First-principles data

PBE run on LiScAl6 [Fm-3m] finished: V/N = 17 Å³/atom